Crystal & Space group & Theory & Calculated energy band gap [eV] \\
\hline
NaZn2BO4 & I-42m & hybrid DFT (HSE06) & 4.4 \\